DFT results

MgTaCo2 in Fm-3m, cubic, on the lattice of MgTaIr2 by SCAN -> magnetization M 0.5 Bohr magnetons per atom